First-principles data

[r²SCAN] Mg₂GaSbN₄ (0 0 1) surface [Pmn2₁, no. 31] (remark: may be polar): γ_surf = 1.54 J/m²
[r2SCAN+rVV10] Mg₂HgTe₃ (1 0 1) surface [Cc, no. 9]: γ_surf = 0.40 J/m²
[r²SCAN] Fe8Co3Pt [I4/mmm], (116) surface: γ_surf = 2.45 J/m²
[r²SCAN] ZrNb₆ (415̄0) surface [R3̄, no. 148]: γ_surf = 2.07 J/m²
[r2SCAN+rVV10] CaNiCo₂O₆ (3 1 0) surface [Cmcm, no. 63], without spin polarization: γ_surf = 1.74 J/m²
[r2SCAN+D4] Bi2Po5 [R-3m], (10-14) surface: γ_surf = 0.29 J/m²
[r2SCAN+rVV10] LiGaSb₂ (0 0 1) surface [Pca2₁, no. 29]: γ_surf = 0.34 J/m²
[r2SCAN+rVV10] BaAg (0001) surface [P6₃/mmc, no. 194]: γ_surf = 0.29 J/m²
[r2SCAN+rVV10] Ba₂SrMgTe₂S₃ (1 0 0) surface [P2₁/m, no. 11] (remark: perhaps lowered by a distortion): γ_surf = 0.41 J/m²
[GGA-PBEsol] TiMoRu₂ (1 1 1) surface [Fm3̄m, no. 225]: γ_surf = 2.35 J/m²
[r2SCAN+U] NiPtO₃ (0001) surface [R3̄, no. 148]: γ_surf = 0.89 J/m²
[r2SCAN+rVV10] CsKAl₂O₄ (0 1 1) surface [Pbca, no. 61]: γ_surf = 1.21 J/m²